Calculated properties

DFT-LDA predicts that a neutral carbon vacancy in Zr3CN in R3c (30 atoms per supercell) has a density of states within about 0.4 eV of the Fermi energy of 0.654 states/eV per atom.
DFT-LDA gives a neutral B interstitial in YB6 in Pm-3m (28-atom cell) a density of states within about 0.4 eV of the Fermi energy of 0.106 states/eV per atom.